Simulation summary

An ultrathin sheet of GeSeTe was studied in DFT-r2SCAN (remark: doubtful), where its work function equals 5.37 eV.